Simulation summary

| formula | symmetry | case | method | result |
|---|---|---|---|---|
| Zn<sub>2</sub>SSe | P-4m2 | -1.5% (100) biaxial strain | Stillinger-Weber (force field) | V/N 21.2 A^3/atom |
| Mo3ReS8 (molybdenum rhenium sulfide) | Pmm2 | -3% biaxial strain in the (010) plane, other dimensions held | optB88-vdW | D(E) averaged from about 0.4 eV below to about 0.4 eV above E<sub>F</sub> 0.220 states/eV per atom |